{"compound": "thermal ALD recipe for Rh on Rh(111) (Rh(acac)3 dose, purge, N2H4 dose, purge)", "system": "doses: 10 Pa for 2 s then 100 Pa for 10 s, with 5 s purges, acac: acetylacetonate", "method": "a mean-field microkinetic model on optB88-vdW//rev-vdW-DF2 (worse than guessing on published processes)", "remark": "this model missed its lab check; the model has no sink for the precursor's carbon, so any that stays limits growth; self-limited growth, with solid C favoured", "net per-cycle Rh growth at 200 °C [atoms/nm²]": 0.37}
{"compound": "AB-type thermal ALD process (A = Rh(CH2CHCH2)3, B = SiH2Cl2) for RhSi on Si-terminated RhSi(011) in the MnP structure (lattice constants b < a < c)", "system": "doses: 10 Pa for 2 s then 100 Pa for 10 s, with 5 s purges", "method": "a mean-field microkinetic model on r2SCAN+rVV10//rev-vdW-DF2 (worse than guessing on published processes)", "remark": "this model missed its lab check; growth from the precursor alone may be false; the precursor already loosens a ligand as it lands; the model has no sink for the precursor's carbon, so any that stays limits growth; some by-products' volatility is assumed; self-limited growth, with solid C favoured", "net per-cycle Rh growth at 300 °C [atoms/nm²]": 2.7, "net per-cycle Si growth at 300 °C [atoms/nm²]": 2.7}